Simulation summary

compound, space group, theory, 4d-projected electron count per Ag site in the occupied bands, occupied Ag 4d band center relative to the Fermi level [eV], 5s-projected electron count per Sn site in the occupied bands, occupied Sn 5s band center relative to the Fermi level [eV], 5p-projected electron count per Sn site in the occupied bands, occupied Sn 5p band center relative to the Fermi level [eV]
Sn2Ag5Ca, Immm, r2SCAN, 9.8, -4.95, 1.6, -7.59, 3.4, -2.63